DFT results

* Ag-Cu-Al compound AgCuAl<sub>6</sub> (space group Fm-3m, cubic), copper-site manganese, 1 in 4: DFT-PBEsol (remark: doubtful) substitution energy -0.2 eV
* Y<sub>8</sub>C<sub>3</sub>NSe<sub>4</sub> (space group R-3m, rhombohedral), selenium-site phosphorus (site 1 of 2), 1 in 8: DFT-r2SCAN substitution energy 1.1 eV
* hafnium nickel phosphide (Hf<sub>2</sub>Ni<sub>12</sub>P<sub>7</sub>) (space group P-6, hexagonal), hafnium-site zirconium (18-fold site), 1 in 4: r2SCAN+SOC (remark: doubtful: it includes the strain energy of another functional's geometry) substitution energy -0.5 eV
* Ca3Zn2Ga9 (space group C2/m), In substituting for Ga (12-fold site), 1 in 18: PET-OMat-S (machine-learned potential) substitution energy 0.0 eV
* rock-salt PbS, lead-site tantalum, 1 in 16: MACE-MPA-0 (machine-learned potential) substitution energy 0.9 eV
* Sc-Ti-Al compound Sc<sub>12</sub>TiAl<sub>3</sub> (space group P4/mmm, tetragonal), scandium-site lanthanum (site 1 of 5), 1 in 24: DFT-r2SCAN substitution energy 0.3 eV
* L12 TiCo3 (space group Pm-3m), Ge substituting for Co, 1 in 24: DFT-PBEsol (remark: doubtful) substitution energy -1.3 eV
* VMo2TaS8 (space group Pmm2), In substituting for Mo (site 2 of 2), 1 in 4: PET-OMat-S (machine-learned potential) (remark: doubtful: it includes the strain energy of another functional's geometry) substitution energy 3.9 eV
* Nb-Ru compound NbRu<sub>3</sub> (space group I4/mmm, tetragonal), ruthenium-site manganese (site 2 of 2), 1 in 24: DFT-PBEsol substitution energy 0.3 eV
* CaRhP (space group P213), S substituting for P, 1 in 8: DFT-r2SCAN substitution energy -0.1 eV
* CdZn<sub>5</sub>S<sub>5</sub>Se (space group Cm, monoclinic), sulfur-site arsenic (site 1 of 5), 1 in 15: MACE-MPA-0 (machine-learned potential) substitution energy 1.8 eV
* Ba<sub>3</sub>SiO (space group Pnma, orthorhombic), oxygen-site sulfur, 1 in 8: r2SCAN+D3(BJ)-ATM substitution energy 1.7 eV
* Fe-Al compound FeAl<sub>6</sub> (space group Cmcm, orthorhombic), iron-site nickel, 1 in 4: DFT (LDA) (remark: doubtful: it includes the strain energy of another functional's geometry) substitution energy 0.6 eV
* Be<sub>3</sub>Zn<sub>3</sub>SeTe<sub>5</sub> (space group P3m1, trigonal), tellurium-site antimony (site 5 of 5), 1 in 15: DFT-HSE06 (remark: doubtful: it includes the strain energy of another functional's geometry) substitution energy 1.6 eV
* pyrite-type SiN<sub>2</sub>, silicon-site magnesium, 1 in 16: SOGGA substitution energy 4.8 eV
* In3Al5P6As2 (space group Pm), Pb substituting for In (site 2 of 3), 1 in 6: DFT-r2SCAN substitution energy 1.8 eV